Formula; Space group; Functional; Result
intermetallic LiOsSn4; I4/mcm; DFT (r2SCAN); "ρ_calc 8.98 g cm⁻³; E_hull (compound itself excluded from the hull) -10 meV atom⁻¹; energy of cohesion 3.91 eV per atom; density of states at the Fermi level 0.39 per eV per atom"
titanium niobium silicide TiNbSi; I4/mmm; DFT (r2SCAN); formation enthalpy -0.7 eV per atom